Calculated properties

- Ag4TeSe2S3 in C2/m: LDA (VWN) (remark: doubtful: it includes the strain energy of another functional's geometry) excess enthalpy over a mechanical mixture of I4/m Ag4TeSe5 and I4/m Ag4TeS5 3.673 meV per atom